First-principles data

| Compound | Symmetry | Functional | Result | measured |
|---|---|---|---|---|
| BaCO3 | R3m | r2SCAN | bulk modulus 47 GPa | BaCO3 (witherite, Pnma): bulk modulus = 50 GPa (diamond-anvil direct volume measurement) |
| Ti3SiN | Cmcm | r2SCAN | width of hyperbolic range 0.00 eV; mean interband ε2 from 800 to 2500 nm 32 | - |